First-principles data

HfGaAl in P4/nmm, No. 129, (100) facet, thickness t = 7.7 Å by r2SCAN meta-GGA -> average nearest-neighbor distance 2.678 Å, geometric slab thickness excluding atomic radii 6.216 Å, shortest interatomic contact 2.642 Å
Nb₂CuSi₂ in Immm, No. 71, (100) facet, thickness t = 12.8 Å by r2SCAN meta-GGA -> average nearest-neighbor distance 2.441 Å, geometric slab thickness excluding atomic radii 11.26 Å, shortest interatomic contact 2.296 Å
Al2Cu in P21/m, (010) surface, 7.0 Å film by r2SCAN meta-GGA -> average nearest-neighbor distance 2.561 Å, geometric slab thickness excluding atomic radii 5.617 Å, shortest interatomic contact 2.498 Å
Ca₂AgAuAs₂ in P6̄m2, No. 187, (112̄0) facet, thickness t = 4.4 Å by r2SCAN meta-GGA -> average nearest-neighbor distance 2.666 Å, geometric slab thickness excluding atomic radii 2.636 Å, shortest interatomic contact 2.533 Å
CdHg₂Se₂Te in Cmc2₁, No. 36, (110) facet, thickness t = 13.2 Å by r2SCAN meta-GGA -> average nearest-neighbor distance 2.663 Å, geometric slab thickness excluding atomic radii 11.65 Å, shortest interatomic contact 2.595 Å
BaZn2 in Imma, (110) surface, 10.5 Å film by DFT (PBEsol) -> average nearest-neighbor distance 2.797 Å, geometric slab thickness excluding atomic radii 9.112 Å, shortest interatomic contact 2.548 Å
Zr₃CP in Cmcm, No. 63, (100) facet, thickness t = 3.4 Å by r2SCAN meta-GGA -> average nearest-neighbor distance 2.244 Å, geometric slab thickness excluding atomic radii 2.498 Å, shortest interatomic contact 2.091 Å
Ag₂Cu in P4/nmm, No. 129, (110) facet, thickness t = 8.0 Å by r2SCAN meta-GGA -> average nearest-neighbor distance 2.632 Å, geometric slab thickness excluding atomic radii 6.191 Å, shortest interatomic contact 2.394 Å
Zr₃Sn, (001)-cut slab, approx. thickness 10 Å, Ge instead of the outermost Sn by DFT (PBEsol) -> average nearest-neighbor distance 2.928 Å, thickness between the outermost atoms 7.502 Å, nearest-neighbour distance from a substitution site to the rest of the slab 2.891 Å
LaRuIrB2 in I-4m2, (100) surface, 5.9 Å film by r2SCAN meta-GGA -> average nearest-neighbor distance 2.190 Å, geometric slab thickness excluding atomic radii 4.569 Å, shortest interatomic contact 1.960 Å
SrPd₂Sb₂, (100)-cut slab, approx. thickness 14 Å, Pt instead of the outermost Pd by DFT (PBEsol) -> average nearest-neighbor distance 2.749 Å, thickness between the outermost atoms 12.08 Å, nearest-neighbour distance from a substitution site to the rest of the slab 2.588 Å
PtCuAl₃ in P3m1, No. 156, (112̄0) facet, thickness t = 4.2 Å by r2SCAN meta-GGA -> average nearest-neighbor distance 2.501 Å, geometric slab thickness excluding atomic radii 2.187 Å, shortest interatomic contact 2.487 Å